paradamite (HZn$_2$AsO$_5$), arsenic-site silicon, 1 out of 4 by PW91 (remark: doubtful: it includes the strain energy of another functional's geometry) → substitutional energy -3.07 eV